First-principles data

According to PBEsol ΔSCF on r²SCAN+rVV10 geometries, a surface Ti atom (bonded to 5 O, and to N of the adsorbate; 1.0 Å below the adsorbate-free surface's top heavy atom) beside the adsorbed product of the step Hf(NMe2)4 → Hf(NMe2)3* + NMe2* on clean rutile TiO2(110) (adsorption density 0.87 nm⁻²) (remark: its lab check passed, but had no case like this; the product may have lower forms; less sure, as electrons probably drifted into a level that the hole pulls down; less sure for a transition metal in a compound) has a core-level Ti 2p3/2 binding-energy shift (relative to the substrate's own line) of -0.30 eV.

According to PBEsol ΔSCF on r²SCAN+rVV10 geometries, a surface Ti atom (bonded to 8 Si, and to O of the adsorbate; level with the adsorbate-free surface's top heavy atom) beside intact adsorbed iPrOH on bare, unpassivated (001) surface of the C54 polymorph of TiSi2 (adsorption density 0.64 nm⁻²) (remark: its lab check passed, but had no case like this; the thin slab distorts; the surface is metastable, as it has a lower form) has a core-level Ti 2p3/2 binding-energy shift (relative to the substrate's own line) of 0.67 eV.

At the r²SCAN ΔSCF on r²SCAN+rVV10 geometries level, a surface Ti atom (bonded to 5 N, and to S of the adsorbate; 0.1 Å below the adsorbate-free surface's top heavy atom) beside intact adsorbed HexSH on bare TiN(100) surface (adsorption density 0.86 nm⁻²) (remark: its lab check passed, but had no case like this) shows a core-level Ti 2p3/2 binding-energy shift (relative to the substrate's own line) of 0.08 eV, an initial-state part of the Ti 2p3/2 shift (relative to the substrate's own line) of 0.15 eV and a final-state (screening) part of the Ti 2p3/2 shift (relative to the substrate's own line) of -0.07 eV.

According to PBEsol ΔSCF on r²SCAN+rVV10 geometries, a Ti atom (in Br3Ti; bonded to 3 Br, and to Ru and 2 Al of the surface) of reacted TiBr4 (split into Br3Ti (on Al and Ru) and Br (on Ru)) on bare RuAl(110) surface (adsorption density 1.00 nm⁻²) (remark: not checked against measurements; other products may be lower; less sure for a transition metal in a compound) has a core-level Ti 2p3/2 binding-energy shift (relative to Ti bonded to 4 Br in gaseous TiBr4, after adding the adsorbate-free surface's work function) of -4.48 eV.